{"formula": "Ga2Al4S9", "sg": "Cc, monoclinic", "xc": "DFT-r2SCAN", "modulus of rigidity [GPa]": 26, "elastic modulus (E) [GPa]": 64}
{"formula": "Cu6Cr3RhMo4O24", "sg": "P1, triclinic", "xc": "DFT-r2SCAN", "modulus of rigidity [GPa]": 51, "elastic modulus (E) [GPa]": 132}
{"formula": "LiAgCdSnSe4", "sg": "I-4, tetragonal", "xc": "DFT-r2SCAN", "modulus of rigidity [GPa]": 13, "elastic modulus (E) [GPa]": 35}
{"formula": "Hf2O(SO4)3", "sg": "R-3c", "xc": "DFT-r2SCAN", "modulus of rigidity [GPa]": 35, "elastic modulus (E) [GPa]": 92}
{"formula": "TaGe2P4", "sg": "R3m, rhombohedral", "xc": "r²SCAN+D4", "modulus of rigidity [GPa]": 37, "elastic modulus (E) [GPa]": 88}
{"formula": "rock salt silver chloride", "xc": "DFT-r2SCAN", "modulus of rigidity [GPa]": 8, "elastic modulus (E) [GPa]": 24, "experiment": "shear modulus = 7.94 GPa (rock salt, 295 K, Hill average of single-crystal elastic constants, ultrasonic pulse), Young's modulus = 20 GPa"}
{"formula": "Hf2ReAl", "sg": "Fm-3m", "xc": "DFT-r2SCAN", "modulus of rigidity [GPa]": 78, "elastic modulus (E) [GPa]": 203}
{"formula": "Li2SnO3", "sg": "C2/m", "xc": "r²SCAN+rVV10", "modulus of rigidity [GPa]": 62, "elastic modulus (E) [GPa]": 154}
{"formula": "Ir3OsP3Te3Se2", "sg": "R3", "xc": "r²SCAN+rVV10", "modulus of rigidity [GPa]": 110, "elastic modulus (E) [GPa]": 272}
{"formula": "NbO2I", "sg": "Ama2, orthorhombic", "xc": "r²SCAN+rVV10", "modulus of rigidity [GPa]": 30, "elastic modulus (E) [GPa]": 73}
{"formula": "Hf2CoCuSn2", "sg": "P-42c", "xc": "DFT-r2SCAN", "modulus of rigidity [GPa]": 81, "elastic modulus (E) [GPa]": 201}
{"formula": "HgAl2SiAs4", "sg": "P-42m, tetragonal", "xc": "r²SCAN+rVV10", "modulus of rigidity [GPa]": 38, "elastic modulus (E) [GPa]": 97}
{"formula": "Hg3Zn3Se2S4", "sg": "P-4m2, tetragonal", "xc": "DFT-r2SCAN", "modulus of rigidity [GPa]": 21, "elastic modulus (E) [GPa]": 57}
{"formula": "LiMgPtCd", "sg": "F-43m", "xc": "r²SCAN+rVV10", "modulus of rigidity [GPa]": 30.6, "elastic modulus (E) [GPa]": 82.5}
{"formula": "AlPSe4", "sg": "I-4, tetragonal", "xc": "DFT-r2SCAN", "modulus of rigidity [GPa]": 15, "elastic modulus (E) [GPa]": 37}
{"formula": "K5Li2Te2", "sg": "P4/nmm, tetragonal", "xc": "DFT-r2SCAN", "modulus of rigidity [GPa]": 5, "elastic modulus (E) [GPa]": 12}
{"formula": "Bi2In2Se5", "sg": "P-3m1, trigonal", "xc": "r²SCAN+rVV10", "modulus of rigidity [GPa]": 19, "elastic modulus (E) [GPa]": 50}
{"formula": "Y3Al3Cr2O12", "sg": "Ia-3d, cubic", "xc": "r²SCAN+U", "modulus of rigidity [GPa]": 100, "elastic modulus (E) [GPa]": 253}
{"formula": "Hf2Ti3NbN6", "sg": "C2/m", "xc": "DFT-r2SCAN", "modulus of rigidity [GPa]": 164, "elastic modulus (E) [GPa]": 413}
{"formula": "Ti2NbCN2", "sg": "R-3m, rhombohedral", "xc": "DFT-r2SCAN", "modulus of rigidity [GPa]": 199, "elastic modulus (E) [GPa]": 489}
{"formula": "Sm2Hf2O7", "sg": "Fd-3m", "xc": "DFT-r2SCAN", "modulus of rigidity [GPa]": 102, "elastic modulus (E) [GPa]": 259}
{"formula": "Zr5Te4", "sg": "I4/m", "xc": "DFT-r2SCAN", "modulus of rigidity [GPa]": 35, "elastic modulus (E) [GPa]": 90}
{"formula": "La3Ga2AlCr2O12", "sg": "P1, triclinic", "xc": "DFT-r2SCAN", "modulus of rigidity [GPa]": 94, "elastic modulus (E) [GPa]": 241}
{"formula": "AlHF2", "sg": "C2/c, monoclinic", "xc": "DFT-r2SCAN", "modulus of rigidity [GPa]": 57, "elastic modulus (E) [GPa]": 117}